First-principles data

half-Heusler LiAlSi was studied in r2SCAN, where its shear modulus μ equals 61 GPa and its E-modulus equals 141 GPa.

Within PBEsol, FeIr3 (Pm-3m) is found to have a largest phonon-limited transport spin polarisation along any direction of 0.00 %, an abs(mean current spin polarization), e–ph scattering only of 0.00 % and a minimum eigenvalue of the electron-phonon resistivity tensor ρe-ph at 300 K of 18.20 μΩ·cm.

Within strained cells' levels (r2SCAN, without spin-orbit coupling), Sr2Cu2ZrS5 (C2/m) is found to have a valence-band deformation potential of 1.4 eV.

NdFe2Ge2 (I4/mmm) was studied in r2SCAN+DMFT at 600 K with a fixed double counting, paramagnetic, with an assumed rate for phonons, where its ρ_DMFT(600 K) equals 171 μΩ·cm.

Within r2SCAN+rVV10, NdBiAl2O6 (Imm2) (remark: 4f moments left out) is found to have a magnetic moment per atom of 0.0 μB per atom.

BiMoO4 (Pna2_1) was studied in HSE06, where its calculated minimum direct energy gap equals 0.57 eV.

Sc5Ni2Al3 (Cmcm) was studied in r2SCAN, where its ρ(300 K) equals 83 μΩ·cm.

Within HSE06, CdSnI4 (R-3m) is found to have a HSE06 hole DOS mass of 2.56 m_e, a valence-band Nv*K* at the HSE06 level of 3.4, a hole mass mh along the lowest-mass direction with the HSE06 hybrid functional of 0.64 m_e, a largest principal hole effective mass (HSE06) of 1.87 m_e, a minimum same-k energy spacing between the topmost valence band and the next near the valence band maximum in HSE06 of 0.01 eV and an assured hole Fermi surface complexity factor (HSE06) of 3.4.

Within HSE06, La2TiO5 (Cmcm) is found to have a magnetic moment per atom of 0.0 μB per atom.

SrAl2Si2 (P-3m1) was studied in r2SCAN, where its E_f equals -0.4 eV/atom.

La5Os2O12 (C2/m) was studied in HSE06, where its magnetic moment per atom equals 0.0 μB per atom.

Within r2SCAN, SrP3 (C2/m) is found to have a bulk modulus B0 of 51 GPa.